scheelite-type ScVO4 in I41/a, electrons by HSE06 + SOC → S (900 K, doping 1e+18 cm⁻³) -870 μV K⁻¹, S (900 K, doping 1e+19 cm⁻³) -672 μV K⁻¹, S (900 K, doping 1e+20 cm⁻³) -474 μV K⁻¹, S (900 K, doping 1e+21 cm⁻³) -275 μV K⁻¹
B₂BaBe₂O₆ in Fddd, No. 70, at 600 K by r2SCAN → κ_L along a 2.1 W m-1 K-1, κ_L along b 2.0 W m-1 K-1, lattice thermal conductivity along [001] 3.9 W m-1 K-1
InNbO4 in P2/c by r2SCAN → ω_LO,max 823 cm⁻¹
CdCu₂S₃SiTe in Cm, No. 8, at 300 K by r2SCAN → a-axis κ_ph within one 100 nm crystallite 1.6 W m-1 K-1, κ_L along b in a single 100 nm grain 1.6 W m-1 K-1, phonon thermal conductivity in the c direction inside one 100 nm grain 1.4 W m-1 K-1
BiFO₄Te in C2/m, No. 12 by r2SCAN (remark: has imaginary modes) → min. phonon freq. (imag. as negative) -15 cm⁻¹, phonon cutoff frequency 871 cm⁻¹, frequency of the uppermost LO branch as q → 0 871 cm⁻¹
Zn8Se7S in F-43m, electrons by PBEsol on HSE06 bands → all-valley density-of-states mass m_DOS at 300 K 0.14 mₑ, band-edge effective density of states at T = 300 K 0.14 ×10¹⁹ per cm³, modelled thermopower at 300 K for a carrier density of 1 × 10¹⁸ cm⁻³ -220 μV K⁻¹, calculated maximum power factor S²σ at T = 300 K 5.1 μW/(cm K²), electronic dielectric constant 6.00, low-frequency dielectric constant ε(0) 9.2
Hf₂Pt₄Sb₄Zr in I4̄2m, No. 121 by r2SCAN → stiffness matrix element C11 185 GPa, stiffness matrix element C12 98.9 GPa, stiffness matrix element C13 96.8 GPa, stiffness matrix element C33 182 GPa, stiffness matrix element C44 59.7 GPa, stiffness matrix element C66 66.2 GPa
sulvanite Cu₃NbTe₄ by r2SCAN+rVV10 → gravimetric heat capacity at constant volume (298 K) 0.240 kJ/(kg K)